compound & system & method & remark & result \\
\hline
O adsorbed on clean Rh(111), coverage 24.1 nm⁻² & cell area 0.75 nm² & r2SCAN+rVV10 & a rebuilt layer, which a real surface needn't reach; r2SCAN+rVV10's magnetism here may be an artefact & mean atoms-in-molecules (AIM) charge by Bader partitioning for added O with Rh coordination number 3 -0.84 e; average O–Rh bond length of added O bonded to 3 Rh 1.982 Å \\
pristine rutile GeO2(110) after adsorption of 8.4 HF/nm² & cell area 1.07 nm² & r2SCAN+rVV10 & sensitive to the slab's thickness & mean atoms-in-molecules (AIM) charge by Bader partitioning for added F with Ge coordination number 1 -0.74 e; average F–Ge bond length of added F bonded to 1 Ge 1.796 Å \\
initially bare GaN(10-10) with 4.1 N per nm² removed and 3 F put in place of each & cell area 0.99 nm² & r2SCAN+rVV10 & - & mean atoms-in-molecules (AIM) charge by Bader partitioning for added F with Ga coordination number 2 -0.76 e; average F–Ga bond length of added F bonded to 2 Ga 1.943 Å \\
Si(111)(2×2) + 3.9 Cl/nm², adsorbed on the bare adatom–rest-atom surface & cell area 1.53 nm² & r2SCAN+rVV10 & - & mean atoms-in-molecules (AIM) charge by Bader partitioning for added Cl with Si coordination number 1 -0.77 e; average Cl–Si bond length of added Cl bonded to 1 Si 2.071 Å \\
initially bare Au(100), after adsorbing 11.9 S per nm² & 1.34 nm² cell & r2SCAN+rVV10 & a rebuilt layer, which a real surface needn't reach & mean atoms-in-molecules (AIM) charge by Bader partitioning for added S with Au coordination number 3 -0.32 e; average S–Au bond length of added S bonded to 3 Au 2.313 Å \\
rearranged bare (0001) surface of β-Si3N4 after bromine replaces 2.7 nitrogen atoms per square nanometer in a ratio of 3 Br to one N & cell area 1.50 nm² & r2SCAN+rVV10 & a rebuilt layer, which a real surface needn't reach & mean atoms-in-molecules (AIM) charge by Bader partitioning for added Br with Si coordination number 1 -0.71 e; average Br–Si bond length of added Br bonded to 1 Si 2.199 Å \\